Simulation summary

Compound; Symmetry; System; Theory; V/N [Å^3/atom]
Zn7S4Se3; #160; (0001) in-plane biaxial strain of -1.2%; MACE-MPA-0 (machine-learned potential); 21.3